{"formula": "4H-silicon carbide", "sg": "P63mc", "case": "Be–Ti complex (Be_{Si}–Ti_{Si}), 4H polytype, charge -1, spin 1/2, on the hexagonal site of Si and the quasi-cubic site of Si, about C1 symmetry, nucleus: C with 4 Si at 1.88 to 1.90 Å, 2.96 Å from the atom with the most spin", "xc": "DD-PBE0 on HSE06 geometries", "¹³C isotropic hyperfine parameter a_iso [MHz]": 11.3, "¹³C anisotropic hyperfine parameter b (A∥ = a + 2b) [MHz]": 4.65, "spin-up minus spin-down electron count in the atom's Voronoi cell [electrons]": 0.042}